With r²SCAN, we obtain for Ga solute at the (10-12)[1-210] symmetrical tilt grain boundary in hcp Ru (most compressed Ru substitutional site, solute coverage 1/0.69 nm⁻²) (remark: this method missed its lab check) an energy of the segregated solute minus that of the solute on a substitutional site in bulk Ru of -0.64 eV.